| compound | system | theory | remark | log10(reaction probability per collision from the gas) at 300 °C, site blocking by the layer ignored |
|---|---|---|---|---|
| SiH(CH3)3(a) → Si(CH3)3(a) + H(a) on the Ru(0001) surface with a preadsorbed oxygen density of 9.8 atoms/nm² | A = 1.02 nm² | harmonic transition-state theory on RPBE//rev-vdW-DF2 | any barrier to entering the layer is left out; may be too fast, as any rise to the separated fragments isn't counted | -6.7 |
| dissociation of adsorbed Mo(CH2CHCH2)4 into adsorbed Mo(CH2CHCH2)3(CH2CHCH) and H on H-precovered Mo(110) (11.4 H atoms per nm²) | A = 1.75 nm² | harmonic transition-state theory on RPBE//rev-vdW-DF2 | any barrier to entering the layer is left out; may be too fast, as any rise to the separated fragments isn't counted | -12.5 |
| reaction Rh(acac)(CO)2* → Rh(CO)2* + acac* on Rh(111) precovered with 7.6 CO per nm² | 1.57 nm² cell, acac: acetylacetonate | harmonic transition-state theory on RPBE//rev-vdW-DF2 | the barrier may be far too high, as the path may not begin at the reactant's lowest pose; the barrier may be far too high, as the top wasn't joined to the reactant; no saddle, as the path falls straight to the products; may be too fast, as any rise to the separated fragments isn't counted | -33.1 |
| O3* → O2* + O* on acac-precovered Ir(111) (1.9 acac/nm²) | 1.61 nm² cell, acac: acetylacetonate | harmonic transition-state theory on r2SCAN+rVV10//rev-vdW-DF2 | the same calculation in rev-vdW-DF2 missed its lab check on clean surfaces' barriers; no saddle was found on the path | 0.0 |